Simulation summary

We ran HISS on CdHgS$_2$ (P-4m2) (3/3 superlattice) and found that its computed band gap is 1.50 eV.
We ran MS2 on MgCdZn$_2$S$_4$ (P-42m) and found that its computed band gap is 2.43 eV.
When chalcopyrite beryllium silicon nitride (I-42d) (+1.5% (100) biaxial strain, out-of-plane dimension fixed) is calculated with DFT-HSE06, the computed band gap is 4.89 eV.
When Ga$_4$BAs$_5$ (I-4) is calculated with AM05, the computed band gap is 1.17 eV.
We ran DD-r²SCANH on RbAuSeS (Pmc21) and found that its computed band gap is 2.23 eV.
We ran DFT-HSE06 on Co2N (Pnnm) (+5.4% shear strain between [010] and [100]) and found that its computed band gap is 0.00 eV.
We ran DFT-HSE06 on RbKNa$_2$S$_2$ (P4mm) and found that its computed band gap is 3.41 eV.
When rhombohedral barium titanium oxide (+1.5% [11-20] uniaxial strain) is calculated with GW (G₀W₀@HSE06), the computed band gap is 4.14 eV. In experiments on unstrained BaTiO3 (perovskite, P4mm), the band gap is 3.3 eV (approximate).
When Tl$_3$ClBr$_2$ (P-3m1) is calculated with DFT-HSE06, the computed band gap is 3.06 eV.
When CsRhS$_2$ (R-3m) is calculated with r²SCANh, the computed band gap is 1.96 eV.
When K$_4$CdAs$_2$ (R-3m) is calculated with DFT-HSE06, the computed band gap is 1.30 eV.
When In2AlP2As (I-4m2) (at 1 GPa) is calculated with SG4, the computed band gap is 0.99 eV.
When CaPd2As3P (Imm2) is calculated with DFT-PBEsol, the computed band gap is 0.00 eV.
When HfV$_2$O (Cmmm) is calculated with DFT-HSE06 (remark: doubtful: it relaxed to a cell whose proportions differ from the given one's by over 8%), the computed band gap is 0.00 eV.
We ran DFT-HSE06 on Mg$_3$CdTe$_2$S$_2$ (Cmm2) and found that its computed band gap is 2.18 eV.
We ran DFT-HSE06 on Ga2Se2Te (I41md) and found that its computed band gap is 2.64 eV.
We ran DFT-r2SCAN on K$_2$ScSbTeS$_3$ (Pm) and found that its computed band gap is 1.58 eV.
When SbGaPAs (R3m) is calculated with DFT-PBEsol, the computed band gap is 0.00 eV.
When InGeO$_3$ (P-31m) is calculated with PBE0-1/3, the computed band gap is 4.27 eV.
We ran DFT-HSE06 on LiSrP (P4/nmm) and found that its computed band gap is 1.55 eV.
We ran DD-RSH-CAM on Sr$_2$TeBr$_2$ (R-3m) (+0.75% [0001] uniaxial strain) and found that its computed band gap is 4.81 eV.
We ran HSE06+D3(BJ) on LuSbI6 (C2) and found that its computed band gap is 2.93 eV.
When VZn2Ga (P4/mmm) is calculated with DFT-r2SCAN, the computed band gap is 0.00 eV.
When bromine(V) fluoride (Cmc2$_1$) is calculated with GW (G₀W₀@r²SCAN), the computed band gap is 7.52 eV.